{"formula": "Tl4H3F", "case": "sheet", "xc": "MS2", "formation enthalpy [eV per atom]": -0.04}
{"formula": "Na6AgAuO2", "sg": "Fm-3m, No. 225", "xc": "PBEsol", "formation enthalpy [eV per atom]": -0.70}
{"formula": "SnHfO3", "sg": "R-3, No. 148", "case": "sheet, 1L nanosheet", "xc": "LDA", "remark": "doubtful: it includes the strain energy of another functional's geometry", "formation enthalpy [eV per atom]": -2.82}
{"formula": "TaRu3", "sg": "Pm-3m, No. 221", "xc": "PBE", "remark": "doubtful: it includes the strain energy of another functional's geometry", "formation enthalpy [eV per atom]": -0.17}